crystal; symmetry; system; method; remark; result
Rb₂CuAuCl₂Br₄; No. 139; -; PBEsol+DMFT; -; "max. long-lived d moment (PM state) 0.000 Bohr magnetons; max. d-shell μ_inst 0.257 Bohr magnetons"
Sr₃Sc₄O₉; No. 146; K replacing Sr (site 3 of 3), 1 out of 6; TM; doubtful: it includes the strain energy of another functional's geometry; substitutional energy 4.12 eV